crystal	case	method	remark	TS1 electronic energy relative to the free reactants (Si-O bond forms) [kJ/mol]
the aqueous oxidation of the Ge-Si bond of Ge(GeH3)(SiH3)(OH)-SiH3 (a cluster model of SiGe) by peracetic acid	3 further explicit waters, etchant at 1 mol/L, multistep oxidation	ωB97M-V/SMD//B3LYP-D4	this method missed its lab check; the vibrations don't confirm a saddle	9.7